Calculations on a chlorine atom occupying a nitrogen lattice site in wurtzite AlN (net spin 1 μB at charge +1 and 0 μB at charge 0, in a metastable form at charge 0) with DD-r2SCAN + one-dimensional multiphonon theory with HSE06 coupling (remark: near or past the s-wave limit, so it only shows fast capture; such values missed their lab check badly, and real capture can be far faster) yield an electron-capture cross section of the +1 charge state at 300 K, direct multiphonon process of 1.2e-12 cm².
Calculations on a vacancy on the boron sublattice in h-BN (space group P63/mmc, no. 194) (net spin 1 μB at charge -2 and 0 μB at charge -3, in a metastable form at charge -3) with r2SCAN + one-dimensional multiphonon theory with HSE06 coupling (remark: an unsure charge correction; the repulsion is overstated; such values missed their lab check badly, and real capture can be far faster) yield an electron-capture cross section of the -2 charge state at 300 K, direct multiphonon process of 1.1e-23 cm².
With HSE06 + one-dimensional multiphonon theory, we obtain for Y on Hf's site next to interstitial H in monoclinic HfO2 (space group P21/c) (net spin 1 μB at charge -1 and 0 μB at charge -2, in a metastable form at charge -2) (remark: one charge is never the lowest (negative U); the pair isn't bound at some charges; one charge would lose its carrier to a band; such values missed their lab check badly, and real capture can be far faster) an electron-capture cross section of the -1 charge state at 300 K, direct multiphonon process of 2.4e-19 cm², an electron-capture cross section of the -1 charge state at 150 K, direct multiphonon process of 5.3e-22 cm², an electron-capture cross section of the -1 charge state at 450 K, direct multiphonon process of 3.1e-18 cm², an electron capture coefficient Cn at 300 K by direct multiphonon capture, initial charge state -1 of 2.2e-12 cm³/s and a local Arrhenius activation energy of the electron-capture cross-section σn at about 300 K, trap charge -1 before capture of 0.19 eV.
With r2SCAN + one-dimensional multiphonon theory with HSE06 coupling, we obtain for a gallium interstitial complexed with a phosphorus atom occupying a nitrogen lattice site in wurtzite GaN (space group P63mc, no. 186) (net spin 0 μB at charge +3 and 1 μB at charge +2, in a metastable form at charge +3) (remark: one charge is never the lowest (negative U); the repulsion is overstated; depends on where the coupling is taken; such values missed their lab check badly, and real capture can be far faster) a direct MPE hole capture cross section at 300 K (initial charge +2) of 6.9e-20 cm².
With r2SCAN + one-dimensional multiphonon theory with HSE06 coupling, we obtain for a nitrogen atom occupying an oxygen lattice site complexed with a magnesium atom occupying a zinc lattice site in monoclinic Ga1 In1 O4 Zn1 (space group P2/m, no. 10) (with its cations ordered, on the O site with 2 Ga + 2 Zn neighbours at a mean 1.99 Å, net spin 1 μB at charge +2 and 0 μB at charge +1, in a metastable form at charge +1) (remark: one charge is never the lowest (negative U); the pair isn't bound at some charges; from an extrapolated curve; other routes probably dominate; such values missed their lab check badly, and real capture can be far faster) an electron-capture cross section of the +2 charge state at 300 K, direct multiphonon process of 2.1e-15 cm².
Calculations on a nitrogen atom occupying an oxygen lattice site in theta-Al2O3 (space group C2/m, no. 12) (on the O site with 3 Al neighbours at a mean 1.79 Å, net spin 0 μB at charge +1 and 1 μB at charge 0) with HSE06 + one-dimensional multiphonon theory (remark: a lower electronic state was found; from an extrapolated curve; such values missed their lab check badly, and real capture can be far faster) yield an electron-capture cross section of the +1 charge state at 300 K, direct multiphonon process of 1.5e-14 cm², an electron-capture cross section of the +1 charge state at 150 K, direct multiphonon process of 2.8e-14 cm², an electron-capture cross section of the +1 charge state at 450 K, direct multiphonon process of 1.1e-14 cm², an electron capture coefficient Cn at 300 K by direct multiphonon capture, initial charge state +1 of 2.8e-07 cm³/s and a local Arrhenius activation energy of the electron-capture cross-section σn at about 300 K, trap charge +1 before capture of -0.02 eV.
Calculations on Fe on Al's site in rhombohedral LaAlO3 (space group R-3c) (net spin 5 μB at charge 0 and 4 μB at charge -1) with r2SCAN + one-dimensional multiphonon theory with HSE06 coupling (remark: from an extrapolated curve; other routes probably dominate; depends on where the coupling is taken; such values missed their lab check badly, and real capture can be far faster) yield an electron-capture cross section of the 0 charge state at 300 K, direct multiphonon process of 1e-17 cm².
With r2SCAN + one-dimensional multiphonon theory with HSE06 coupling, we obtain for chromium at a substitutional site in diamond (C) (net spin 2 μB at charge 0 and 1 μB at charge -1) (remark: from an extrapolated curve; other routes probably dominate; such values missed their lab check badly, and real capture can be far faster) an electron-capture cross section of the 0 charge state at 300 K, direct multiphonon process of 1.7e-23 cm².
With DD-r2SCAN + one-dimensional multiphonon theory with HSE06 coupling, we obtain for a phosphorus atom occupying a silicon lattice site complexed with a boron atom occupying a silicon lattice site in α-quartz SiO2 (space group P3221, no. 154) (net spin 1 μB at charge -1 and 0 μB at charge -2, in a metastable form at charge -2) (remark: one charge is never the lowest (negative U); the pair isn't bound at some charges; one vibration describes it poorly; the repulsion is overstated; such values missed their lab check badly, and real capture can be far faster) an electron-capture cross section of the -1 charge state at 300 K, direct multiphonon process of 1.1e-18 cm².
With DD-r2SCAN + one-dimensional multiphonon theory with HSE06 coupling, we obtain for a vacancy on the arsenic sublattice complexed with a zinc atom occupying a gallium lattice site in cubic GaAs (net spin 0 μB at charge +2 and 1 μB at charge +1) (remark: one charge is never the lowest (negative U); such values missed their lab check badly, and real capture can be far faster) a direct MPE hole capture cross section at 300 K (initial charge +1) of 5.7e-16 cm².
Calculations on Mg on Si's site next to Mg on Si's site in 4H-SiC (space group P63mc) (on the hexagonal site of Si and the quasi-cubic site of Si, net spin 5 μB at charge +1 and 4 μB at charge 0, in a metastable form at charge 0) with HSE06 + one-dimensional multiphonon theory (remark: the spin is unsure; from an extrapolated curve; such values missed their lab check badly, and real capture can be far faster) yield a direct MPE hole capture cross section at 300 K (initial charge 0) of 1.1e-14 cm², a direct MPE hole capture cross section at 150 K (initial charge 0) of 1.6e-14 cm², a direct MPE hole capture cross section at 450 K (initial charge 0) of 8.4e-15 cm², a direct multiphonon rate coefficient for hole capture at T = 300 K into the defect with initial charge q = 0 of 9.9e-08 cm³/s and an activation energy of the hole capture cross section near 300 K for charge state 0 of -0.02 eV.
With r2SCAN + one-dimensional multiphonon theory with HSE06 coupling, we obtain for Au on Ti's site in tetragonal SrTiO3 (space group I4/mcm) (net spin 0 μB at charge +1 and 1 μB at charge 0) (remark: one charge is never the lowest (negative U); the carrier changes its orbital on the way; depends on the cell's size; may include a distortion of the host itself; from an extrapolated curve; other routes probably dominate; such values missed their lab check badly, and real capture can be far faster) an electron-capture cross section of the +1 charge state at 300 K, direct multiphonon process of 4e-16 cm².
With HSE06 + one-dimensional multiphonon theory, we obtain for a vacancy on the tin sublattice in rutile SnO2 (net spin 1 μB at charge -1 and 2 μB at charge -2, in a metastable form at charge -1) (remark: may be a broken-symmetry spin state; one charge is never the lowest (negative U); the carrier changes its orbital on the way; from an extrapolated curve; other routes probably dominate; such values missed their lab check badly, and real capture can be far faster) a direct MPE hole capture cross section at 300 K (initial charge -2) of 4.1e-16 cm², a direct MPE hole capture cross section at 150 K (initial charge -2) of 4.6e-16 cm², a direct MPE hole capture cross section at 450 K (initial charge -2) of 4.7e-16 cm², a direct multiphonon rate coefficient for hole capture at T = 300 K into the defect with initial charge q = -2 of 4.1e-09 cm³/s and an activation energy of the hole capture cross section near 300 K for charge state -2 of 0.01 eV.
Calculations on Ni on Ti's site in rutile TiO2 (space group P42/mnm) (net spin 0 μB at charge 0 and 1 μB at charge -1) with r2SCAN + one-dimensional multiphonon theory with HSE06 coupling (remark: the same atoms are lower as another defect; the spin is unsure; a lower electronic state was found; depends on the cell's size; the host also self-traps holes; other routes probably dominate; such values missed their lab check badly, and real capture can be far faster) yield a direct MPE hole capture cross section at 300 K (initial charge -1) of 6.9e-20 cm².
With HSE06 + one-dimensional multiphonon theory, we obtain for a vacancy on the oxygen sublattice complexed with a tin atom occupying a gallium lattice site in beta-Ga2O3 (space group C2/m, no. 12) (on the Ga site with 6 O neighbours at a mean 2.00 Å and the O site with 4 Ga neighbours at a mean 2.01 Å, net spin 1 μB at charge +2 and 0 μB at charge +1, in a metastable form at charge +2 and +1) (remark: one charge is never the lowest (negative U); the pair isn't bound at some charges; the host also self-traps holes; the repulsion is overstated; such values missed their lab check badly, and real capture can be far faster) a direct MPE hole capture cross section at 300 K (initial charge +1) of 2.1e-23 cm², a direct MPE hole capture cross section at 450 K (initial charge +1) of 5.4e-22 cm², a direct multiphonon rate coefficient for hole capture at T = 300 K into the defect with initial charge q = +1 of 1.3e-16 cm³/s and an activation energy of the hole capture cross section near 300 K for charge state +1 of 0.21 eV.
Calculations on a tin atom occupying a zirconium lattice site in monoclinic ZrO2 (space group P21/c, no. 14) (net spin 1 μB at charge -1 and 0 μB at charge -2) with HSE06 + one-dimensional multiphonon theory (remark: one charge is never the lowest (negative U); such values missed their lab check badly, and real capture can be far faster) yield an electron-capture cross section of the -1 charge state at 300 K, direct multiphonon process of 5.4e-16 cm², an electron-capture cross section of the -1 charge state at 150 K, direct multiphonon process of 1.5e-16 cm², an electron-capture cross section of the -1 charge state at 450 K, direct multiphonon process of 9.1e-16 cm², an electron capture coefficient Cn at 300 K by direct multiphonon capture, initial charge state -1 of 3.6e-09 cm³/s and a local Arrhenius activation energy of the electron-capture cross-section σn at about 300 K, trap charge -1 before capture of 0.04 eV.
Calculations on a vanadium atom occupying a lanthanum lattice site in hexagonal La2O3 (space group P-3m1, no. 164) (net spin 1 μB at charge +1 and 2 μB at charge 0) with HSE06 + one-dimensional multiphonon theory (remark: other routes probably dominate; depends on where the coupling is taken; such values missed their lab check badly, and real capture can be far faster) yield an electron-capture cross section of the +1 charge state at 300 K, direct multiphonon process of 3.3e-15 cm², an electron-capture cross section of the +1 charge state at 150 K, direct multiphonon process of 3e-15 cm², an electron-capture cross section of the +1 charge state at 450 K, direct multiphonon process of 4.3e-15 cm², an electron capture coefficient Cn at 300 K by direct multiphonon capture, initial charge state +1 of 3.8e-08 cm³/s and a local Arrhenius activation energy of the electron-capture cross-section σn at about 300 K, trap charge +1 before capture of 0.01 eV.
Calculations on gallium at a substitutional site complexed with gallium at a substitutional site in diamond cubic Si (space group Fd-3m, no. 227) (net spin 1 μB at charge -1 and 0 μB at charge -2) with r2SCAN + one-dimensional multiphonon theory with HSE06 coupling (remark: the pair isn't bound at some charges; other routes probably dominate; such values missed their lab check badly, and real capture can be far faster) yield an electron-capture cross section of the -1 charge state at 300 K, direct multiphonon process of 5.3e-20 cm².
With HSE06 + one-dimensional multiphonon theory, we obtain for Al on Si's site next to Si on N's site in beta-Si3N4 (space group P63/m) (on the N site with 3 Si neighbours at a mean 1.73 Å, net spin 1 μB at charge +3 and 0 μB at charge +2, in a metastable form at charge +2) (remark: one charge is never the lowest (negative U); the repulsion is overstated; such values missed their lab check badly, and real capture can be far faster) a direct MPE hole capture cross section at 300 K (initial charge +2) of 1.9e-23 cm², a direct MPE hole capture cross section at 450 K (initial charge +2) of 2.3e-22 cm², a direct multiphonon rate coefficient for hole capture at T = 300 K into the defect with initial charge q = +2 of 2.2e-16 cm³/s and an activation energy of the hole capture cross section near 300 K for charge state +2 of 0.17 eV.
With HISS + one-dimensional multiphonon theory with HSE06 coupling, we obtain for Sn on In's site next to a vacancy of In in bixbyite In2O3 (space group Ia-3) (on the In site with 6 O neighbours at a mean 2.18 Å and the In site with 6 O neighbours at a mean 2.19 Å, net spin 1 μB at charge +1 and 0 μB at charge 0) (remark: one charge is never the lowest (negative U); the host also self-traps holes; such values missed their lab check badly, and real capture can be far faster) a direct MPE hole capture cross section at 300 K (initial charge 0) of 2.3e-16 cm².
Calculations on the hydrogen interstitial complexed with a vacancy on the oxygen sublattice in Hf1 O4 Zr1 (space group Pc, no. 7) (on the O site with 1 Hf + 2 Zr neighbours at a mean 2.11 Å, net spin 0 μB at charge -1 and 1 μB at charge -2, in a metastable form at charge -1) with HISS + one-dimensional multiphonon theory with HSE06 coupling (remark: such values missed their lab check badly, and real capture can be far faster) yield an electron-capture cross section of the -1 charge state at 300 K, direct multiphonon process of 1.4e-16 cm².
With HISS + one-dimensional multiphonon theory with HSE06 coupling, we obtain for Ru on Cd's site in zinc-blende CdTe (space group F-43m) (net spin 4 μB at charge 0 and 3 μB at charge -1) (remark: depends on where the coupling is taken; such values missed their lab check badly, and real capture can be far faster) an electron-capture cross section of the 0 charge state at 300 K, direct multiphonon process of 3.7e-22 cm².
Calculations on a platinum atom occupying a zinc lattice site in wurtzite ZnO (space group P63mc, no. 186) (net spin 2 μB at charge +2 and 1 μB at charge +1) with r2SCAN + one-dimensional multiphonon theory with HSE06 coupling (remark: the spin is unsure; the carrier changes its orbital on the way; such values missed their lab check badly, and real capture can be far faster) yield a direct MPE hole capture cross section at 300 K (initial charge +1) of 4.5e-20 cm².